Ti3In (space group Pm-3m) / PET-OMAD-S (machine-learned potential) / atomic volume: 17.4 Å3/atom
cubic HfRhCuZn (space group F-43m) / DFT-LDA (remark: doubtful: it includes the strain energy of another functional's geometry) / E_f: -0.41 eV per atom
orthorhombic GaAl2B2P5 (space group Imm2) / r2SCAN meta-GGA / hole conductivity effective mass (directional harmonic mean): 0.286 m₀
NaP, (001) film, about 10 Å thick / vdW-DF / IP: 2.45 eV
Ti2SnN, (11-20) film, about 8 Å thick (on the ordered crystal's own axes), with Ge for the outermost Sn / vdW-DF-cx / net magnetic moment μ: 0.00 μB/atom
Zr5Ga3 (space group P63/mcm) / HSE06 hybrid DFT / density of electronic states g(E) within roughly 0.4 eV on either side of the Fermi level: 0.648 states/eV per atom
ScHfP2 (space group I41/amd), (110) surface, 9.2 Å film / GGA-PBEsol / density of electronic states g(E) within roughly 0.2 eV on either side of the Fermi level: 0.345 states/eV per atom
orthorhombic Pd7SnP2 (space group Fmmm), (110)-oriented surface, t_film = 4.0 Å / AM05 / work function φ: 4.49 eV